DFT results

PBEsol on HSE06 geometries run on A-La₂O₃, substitutional Cu impurity at the La site, charge +1, spin 1/2, about C1 symmetry, nucleus: Cu with 4 O at 1.84 to 1.88 Å and 2 La at 3.21 Å, part of the defect, 3.65 Å from the atom with the most spin (remark: a lower, rearranged state exists) finished: Voronoi spin population of the atom = 0.009 electrons
RPBE//rev-vdW-DF2 run on CH₃CHOH* on Ir(111) at an acac precoverage of 3.1 nm⁻², 1.61 nm² cell, acac: acetylacetonate (remark: the same calculation in rev-vdW-DF2 missed its lab check on clean surfaces; the layer rearranges into a higher form than its reference, and a lower one may exist; the layer has a lower arrangement that the search missed; the search may have missed a lower arrangement of the layer) finished: ΔEf (vs. CH₄(g), H₂O(g), H₂(g)) = 3.65 eV
DFT-r2SCAN run on monoclinic HfO₂, W in an interstitial position, ground-state configuration in each charge state (remark: not checked against measurements) finished: trace of the relaxation volume tensor for q = +1, EF at the VBM = 18.1 Å3, defect relaxation volume in charge state +1 at EF = E_CBM = 18.9 Å3
rev-vdW-DF2 run on SiH₂Cl₂* ⟶ SiHCl₂* + H* on a 5.1 nm⁻² F-precovered, Si-terminated IrSi(011) surface (b < a < c), lateral cell area: 1.57 nm² (remark: this method missed its lab check on clean surfaces' barriers; any barrier to entering the layer is left out) finished: saddle-point energy with respect to the gaseous reactant = -0.50 eV
r²SCAN on r²SCAN+rVV10 geometries run on hydroxylated wurtzite ZnO(101̄0) bearing terminal OH, bridging OH and H₂O at 3.0, 3.0 and 3.0 per nm² respectively, Si atom (in C4H13N2Si; bonded to H and 2 N, and to O of the surface) of the adsorbed product of the step O-H* + SiH(NMe2)3 → O-SiH(NMe2)2* + HNMe2, adsorbate coverage of 0.75 per nm² (remark: the product may have lower forms) finished: ground-state Bader charge of Si = 3.00 e, Si Bader charge (core-hole state, incl. hole charge) = 2.83 e, change in adsorbate Bader electron population from the ground state to the core-hole state (overestimates electron transfer) = 0.26
DFT-r2SCAN run on rock-salt TaC, substitutional Pd impurity at the Ta site (remark: not checked against measurements) finished: trace of the relaxation volume tensor = 1.6 Å3, slope of the defect formation energy versus biaxial strain in the (001) plane (tensile positive) = -55 meV/%, dE_f/dε (uniaxial stress ∥ [100], tensile ε > 0) = -23 meV/%
PBE0-D3(BJ)//ωB97X-D3(BJ) run on reactant-complex minimum on the gas-phase potential energy surface for the oxidative addition RhCl(CO)₂ + HF → RhHClF(CO)₂, calculated as a singlet (remark: not checked against measurements) finished: H_rel (298 K, separated reactants as zero) = -72.0 kJ/mol
DFT-r2SCAN run on non-crystalline Ga-Zn oxide of metal composition Ga:Zn = 1:2, O atom (bonded to 1 Ga and 2 Zn; 2.78 Å from the defect) at an O vacancy (charge 0; the missing O was bonded to 1 Ga and 3 Zn; nearest metals Zn at 1.4 Å, Ga at 1.7 Å, Zn at 1.9 Å, Zn at 2.4 Å and Zn at 3.4 Å) (remark: not checked against measurements; a learned potential made the glass; with the core hole its sign may differ) finished: initial-state O 1s core-level binding energy shift relative to the O average in the defect-free film = -0.27 eV, initial-state O 1s core-level shift (CLS) from the same atom's binding energy in the pristine structure = -0.15 eV
DFT-r2SCAN run on near-interface V_Ga for SiO₂ on polar-face GaN, 1.2 Å into the GaN from interface 2, the N face, (000-1), of GaN against SiO2, at a site bonded to 4 N, Fermi level at the VBM of GaN, against α-Ga (remark: one site in one model; the defect moves or rebonds away from this site; not converged with the cell's size; an unsure charge correction; not checked against measurements) finished: formation energy for a defect charge of -3 = 10.16 eV
PBEsol on HSE06 geometries run on α-Al₂O₃ in #167, substitutional Zr impurity at the Al site complexed with a substitutional Zn impurity at the Al site, charge +1, spin 1/2, about C1 symmetry, nucleus: Zr with 6 O at 1.96 to 2.19 Å, part of the defect, 4.28 Å from the atom with the most spin finished: ⁹¹Zr quadrupole coupling constant CQ = -32.6 MHz, Voronoi spin population of the atom = -0.001 electrons
ωB97M-V/SMD//B3LYP-D4 with no outer waters run on [Pt(C₂H₃N₃)(OH)₄(H₂O)](aq), octahedral, singlet, ligand bound by 1 ring N, protonated at ring N; ligand, in any protonation state: 1,2,4-triazole finished: IAO-derived charge on the platinum atom = 1.71 e, intrinsic atomic orbital charge on the 1,2,4-triazole ligand = 0.35 e, average IAO charge per hydroxide ligand = -0.56 e, net charge on the water ligand from IAO population analysis = 0.17 e, net atomic charge of the most positive H from IAO population analysis = 0.442 e
r²SCAN ΔSCF run on bixbyite Sc₂O₃, substitutional Zr impurity at the Sc site complexed with a substitutional N impurity at the O site, charge 0, on the Sc site with 6 O at 2.08 to 2.16 Å, atom: O with 1 Zr at 2.09 Å and 3 Sc at 2.13 to 2.20 Å, 2.1 Å from the defect (remark: such values missed their lab check) finished: ΔEB(O 1s) relative to the perfect crystal = 0.27 eV, O 1s initial-state CLS vs. defect-free bulk = 0.26 eV, final-state relaxation contribution to the O 1s BE shift from the perfect-lattice value = 0.01 eV
ωB97M-V/C-PCM//B3LYP-D4 run on HF₂⁻ attack on a SiF₃-NHCH₃ cluster representing SiCN with Si–N bond rupture in aqueous medium, 3 additional explicit H₂O, etchant at 1 mol L⁻¹, associative reaction path (remark: this method missed its lab check; ωB97M-V's Si-N barriers are far below those from measured etch rates) finished: Gibbs energy of activation at 25 °C taken as the largest increase from the reactants or any preceding minimum = 52.5 kJ/mol, log10 of the per-bond transition state theory rate in s⁻¹ at 25 °C in 1 M etchant = 3.6
DFT-PBEsol run on polar o-Hf₀.₅Zr₀.₅O₂ co-doped on the cation sublattice with Sc (6.25%) and W (3.12%), fully relaxed, one Zr₁₅Hf₁₄Sc₂WO₆₄ SQS, uniform shift-across (SA) switching path through Pbcm, O passing through the cation planes (remark: the same calculation in r2SCAN+rVV10 missed its lab check; real films switch at far lower fields) finished: intrinsic Ec from the steepest slope of the path (forward) = 16.3 MV/cm, Ec,int from the path's maximum slope, backward direction = 16.2 MV/cm
RPBE + harmonic transition-state theory on rescaled r²SCAN geometries and vibrations run on cubic PtAl₂ in #225, Cl hopping between interstitial positions, in its equilibrium configuration Cl kicks out a host Pt atom and occupies its site (remark: not checked against measurements; the lowest interstitial has a host atom off its site, which may take a high barrier to reach; in the undisturbed crystal it would dissolve less, bind to vacancies much more strongly and perhaps move faster; an unconverged hop may be higher; reaching this path from the most stable site may cost more) finished: base-10 logarithm of the diffusivity D (m²/s) at 100 °C = -33.1, base-10 logarithm of the diffusivity D (m²/s) at 400 °C = -21.5, base-10 logarithm of the diffusivity D (m²/s) at 800 °C = -16.1, effective activation energy of diffusivity, −kB d(ln D)/d(1/T), at 400 °C = 1.93 eV, log₁₀[D₀/(m² s⁻¹)] at 400 °C = -7.1
DFT-HSE06 run on oxygen vacancy (V_O) close to the interface between amorphous HfO₂ and amorphous Al₂O₃, a-Al₂O₃ side, 4.1 Å from interface 1, site with 3 Al nearest neighbors (remark: one site in one model; a metastable level; a nearby site is lower; a lower state of another sort isn't counted; not converged with the cell's size; a lower structure may be missing; this method missed its lab check) finished: thermodynamic charge-state transition energy (+2/+1) measured from the valence band top of amorphous HfO₂ = 4.16 eV, conduction band minimum of amorphous HfO₂ minus the (+2/+1) charge transition level = 1.39 eV, thermodynamic charge-state transition energy (+2/+1) measured from the valence band top of amorphous Al₂O₃ = 4.16 eV, conduction band minimum of amorphous Al₂O₃ minus the (+2/+1) charge transition level = 1.28 eV
LAK on r²SCAN geometries run on Si-substituted AlAs (F-43m, 3.12% Si occupancy on the As site, 6.8×10²⁰ cm⁻³), without spin-orbit coupling, periodic arrangement of neutral dopant atoms, undoped bulk r2SCAN cell dimensions (remark: the same calculation in HSE06 missed its lab check) finished: theoretical hole-induced band gap change in the pristine host (jellium model, equal carrier density) = 0.021 eV, optical effective mass of the undoped host with the same number of holes in a jellium background = 0.571 m_0, unscreened free-carrier plasma energy of the dopant-free host under p-type jellium doping to the same carrier concentration = 1.28 eV
ωB97M-V//ωB97X-D3(BJ) run on IrH(PF₃)₄ + HCl → IrCl(PF₃)₄ + H₂ (gas-phase protonolysis) finished: κ_Eck at 100 °C for the highest-lying TS = 1.3, κ_Eck at 200 °C for the highest-lying TS = 1.2, κ_Eck at 300 °C for the highest-lying TS = 1.1, κ_Eck at 400 °C for the highest-lying TS = 1.1
RPBE//rev-vdW-DF2 run on reaction Ru(CH2CHCHCH2)(PhEt)* → Ru(CH2CHCHCH)(PhEt)* + H* on Ru(10-15) precovered with 5.9 O per nm², 1.69 nm² cell, PhEt: ethylbenzene (remark: the layer rearranges into a higher form than its reference, and a lower one may exist; the search may have missed a lower arrangement of the layer) finished: energy barrier for the surface reaction from the adsorbed initial state = 0.88 eV, saddle-point energy with respect to the gaseous reactant = 0.84 eV
ωB97X-D3(BJ) run on intermediate of the gas-phase ligand exchange ScCp2Cl + Al(CH3)3 → Sc(CH3)Cp2 + Al(CH3)2Cl, S = 0, new bonds formed and old bonds not yet broken finished: Al-Cl bond distance (bond that forms during the reaction) = 2.28 Å, MBO of the Al–Cl bond that forms in the reaction = 0.58
PBEsol ΔSCF on r²SCAN+rVV10 geometries run on bare Cu(111) surface, surface Cu atom (bonded to 9 Cu, and to N of the adsorbate; 0.2 Å above the adsorbate-free surface's top heavy atom; one of 2 alike) beside intact adsorbed Sb(NMe2)3, adsorbate coverage of 1.14 per nm² (remark: its lab check passed, but had no case like this) finished: Cu 2p3/2 core-level binding energy relative to EF (calibrated against one experimental peak) = 932.57 eV, ΔBE(Cu 2p3/2) vs. the substrate peak = -0.24 eV
B3LYP-D4/C-PCM with 12 explicit outer waters run on [Ge(C₄H₄O₅)(OH)₃]⁻(aq), trigonal bipyramidal, singlet, ligand bound by 1 alcohol O and 1 carboxyl O, protonated at carboxyl O; ligand, in any protonation state: L-malate finished: mean Ge–O bond length (alcohol O of the ligand) = 1.834 Å, mean Ge–O_carboxyl distance = 2.016 Å, Ge–O(H) bond length (avg.) = 1.814 Å, number of solute–outer water hydrogen bonds with the solute as donor = 4, number of solute–outer water hydrogen bonds with the solute as acceptor = 8
HISS run on Zn on Hf's site near the interface of amorphous HfO2 on amorphous In3GaZn2O8, 1.7 Å into the amorphous HfO2 from interface 2, at a site bonded to 6 O (remark: one site in one model; a metastable level in HSE06; involves a charge at which the stack's own anions bond to each other; not converged with the cell's size; the same calculation in HSE06 missed its lab check) finished: thermodynamic charge-state transition energy (+2/+1) measured from the valence band top of amorphous In₃GaZn₂O₈ = 2.32 eV
DFT-HSE06 run on m-ZrO₂, substitutional Ga impurity at the Zr site complexed with a substitutional Al impurity at the Zr site, ground-state configuration in each charge state (remark: not checked against measurements) finished: trace of the relaxation volume tensor for q = -2, EF at the VBM = -5.1 Å3, defect relaxation volume in charge state -2 at EF = E_CBM = -3.9 Å3, dΔE_f/dε for (001) in-plane biaxial strain (positive in tension), q = -2, εF = 0 at the VBM = 169 meV/%, linear coefficient of E_f(ε) for uniaxial stress in the [100] direction, ε > 0 in tension, charge state -2, εF at the VBM = -19 meV/%
DFT-r2SCAN run on (Li, Si) co-doped layered hexagonal AlN with 4.17% Li and 8.33% Si on the cation sites, layers held flat, 0 GPa, Al₄₂Si₄Li₂N₄₈ quasirandom supercell, single configuration (remark: not checked against measurements) finished: total energy relative to the wurtzite structure = 236.4 meV per formula unit
rev-vdW-DF2 run on N₂H₄* → 2 NH₂* on acac-precovered Mo(110) (2.3 acac/nm²), 1.75 nm² cell, acac: acetylacetonate (remark: this method missed its lab check on clean surfaces' barriers; the layer rearranges into a lower form than its reference; the layer has a lower arrangement that the search missed) finished: activation energy of the reverse reaction from the separately adsorbed products = 2.71 eV
DFT (LDA) run on polar o-Hf₀.₇₅Zr₀.₂₅O₂ with 12.5% of the cations replaced by Sc and 3.12% of the O sites left vacant as compensation, fully relaxed (zero stress), one Hf₂₁Zr₇Sc₄O₆₂ SQS realization, single ferroelectric domain, Voigt axes 1 ∥ long lattice vector and 3 ∥ P counted from fluorite (remark: not checked against measurements; the polar phase is strongly distorted; functionals disagree widely) finished: piezoelectric charge constant d33 = -0.1 pm/V, thin-film piezoelectric coefficient d33,f along c, substrate-clamped = -0.36 pm/V
r²SCAN + T-matrix and Boltzmann transport run on diamond-cubic Ge in Fd-3m, interstitial Pt, neutral, 1e20 defects/cm³ (remark: this method missed its lab check) finished: κ_lat at 300 K with boundary scattering (L = 20 nm) = 6.23 W/m·K, κ_lat at 300 K with boundary scattering (L = 100 nm) = 10.9 W/m·K, κ_lat at 300 K with boundary scattering (L = 1000 nm) = 16.1 W/m·K
transition-state theory on rev-vdW-DF2//r²SCAN+rVV10 run on OH-terminated amorphous InGaZnO₄ (6.9 OH nm⁻²), reaction O-InEt2* + H2O → O-InEt(OH)* + C2H6 (co-reactant's ligand exchange; following O-H* + InEt3 → O-InEt2* + C2H6; the grafted In is bonded to two O of the surface), lateral cell size 1.16 nm² (remark: r2SCAN+rVV10 missed its lab check on barriers; one patch of a glass that a learned potential made; other bonds change too; the barrier may be largely the molecule's release from another site) finished: log10 of the rate constant (s⁻¹) for reaction from the adsorbed state at 300 °C = 1.4, log10 of the rate constant (s⁻¹) for reaction from the adsorbed state at 400 °C = 3.0
PBEsol on rescaled r²SCAN geometries run on hexagonal Ti₂AlC in #194, F hopping between interstitial positions (remark: not checked against measurements) finished: 3D migration energy barrier Em without zero-point correction = 5.07 eV, activation energy for three-dimensional migration including r2SCAN zero-point energy = 5.08 eV
DFT-r2SCAN run on As vacancy with added NH near the interface of Al2O3 on As-terminated In0.5Ga0.5As(001), 1.1 Å deep in In₀.₅Ga₀.₅As, interface 1, top As-terminated In₀.₅Ga₀.₅As(001)/Al₂O₃ interface (remark: one site in one model; not checked against measurements) finished: E_bind (>0 = bound) relative to free NH•, charge +1 before and after = 5.11 eV, Eb (positive = bound) vs. free NH radical, EF = E_VBM of In₀.₅Ga₀.₅As = 5.11 eV, energy released on binding a free NH radical, Fermi level at the middle of the In₀.₅Ga₀.₅As band gap = 5.11 eV, binding energy (positive if bound) relative to a free NH radical, Fermi level at the CBM of In₀.₅Ga₀.₅As = 5.11 eV
r²SCAN+rVV10 with HSE06 band edges run on triclinic Ge₄Se₃S in #2, substitutional O impurity at the S site, atomically ordered alloy finished: sole stable charge state = 0.00 e